{"formula": "SiOCH, modeled as methylated amorphous SiO2 with 2.8 Si-CH3 and 1.4 OH per nm²", "case": "reaction O-H* + Ru(acac)2(CO)2 → O-Ru(acac)(CO)2* + Hacac (Ru(acac)2(CO)2 = bis(acetylacetonato)dicarbonylruthenium) at a full inhibitor layer of acetic acid (bound by AcOH + OH* → C2H3O2* + H2O; 0.7 per nm²), 10 Pa gas pressure, 1.45 nm² cell", "xc": "transition-state theory on rev-vdW-DF2//r²SCAN+rVV10", "remark": "not checked against measurements; crowded by its periodic images; from a constrained structure, not a true saddle; one patch of a glass that a learned potential made; the slab may have a lower form; the top may be a constrained point on the way into the layer; with estimated vibrations", "base-10 logarithm of the per-site net rate in s⁻¹ at 150 °C, assuming no competing reactions": -17.3, "base-10 logarithm of the per-site net rate in s⁻¹ at 250 °C, assuming no competing reactions": -14.6, "base-10 logarithm of the per-site net rate in s⁻¹ at 350 °C, assuming no competing reactions": -12.8}
{"formula": "Cu(111) (clean surface)", "case": "reaction C4H9S* + H2O → Et2S + OH* at a full inhibitor layer of diethyl sulfide (bound by Et2S → C4H9S* + ½ H2; 2.7 per nm²), 1.48 nm² surface unit cell", "xc": "r²SCAN+rVV10", "d_TS(H–C) of the bond formed in the reaction [Å]": 1.53, "O–H separation at the saddle point for the bond that breaks [Å]": 1.13, "C–Cu separation at the saddle point for the bond that breaks [Å]": 2.53, "S–Cu separation at the saddle point for the bond that breaks [Å]": 2.28, "lower limit of the transition-state imaginary frequency [cm⁻¹]": 634, "ΔE_ZPE of the transition state with respect to the isolated reactants [eV]": -0.03}
{"formula": "amorphous Ta2O5 surface bearing 4.7 OH groups per nm²", "case": "reaction C2H5O* + H2O → EtOH + OH* at a full inhibitor layer of ethanol (bound by EtOH + OH* → C2H5O* + H2O; 4.7 per nm²), 10 Pa gas pressure, 1.27 nm² cell", "xc": "transition-state theory on HSE06-D3(BJ)//r²SCAN+rVV10", "remark": "r2SCAN+rVV10 missed its lab check on layers' densities and losses; one patch of a glass that a learned potential made; the loss may only thin the layer; the slab has a lower form", "base-10 logarithm of the per-site net rate in s⁻¹ at 150 °C, assuming no competing reactions": -0.5, "base-10 logarithm of the per-site net rate in s⁻¹ at 250 °C, assuming no competing reactions": -0.2, "base-10 logarithm of the per-site net rate in s⁻¹ at 350 °C, assuming no competing reactions": -0.1, "base-10 logarithm of the per-site net rate in s⁻¹ at 450 °C, assuming no competing reactions": 0.1}
{"formula": "O-precovered Mo(110) (θ = 0.5 ML, threefold hollows, 2×1 structure)", "case": "reaction [C4H9S]* + HfCl4 → Cl* + [C4H9S]HfCl3 at a full inhibitor layer of butanethiol (bound by BuSH → C4H9S* + ½ H2; 5.0 per nm²), 10 Pa gas pressure, 1.82 nm² cell", "xc": "transition-state theory on optB88-vdW//r²SCAN+rVV10", "remark": "not checked against measurements; from a constrained structure, not a true saddle; the products lie above the transition state; the top may be a constrained point on the way into the layer; with estimated vibrations", "Arrhenius parameter E_a for the rate constant from the adsorbed state at 250 °C [eV]": 1.44, "log10 of the rate constant from the adsorbed state in s⁻¹ at 250 °C": -1.3, "log10 of the probability of reaction per gas-surface collision at 250 °C": -12.7}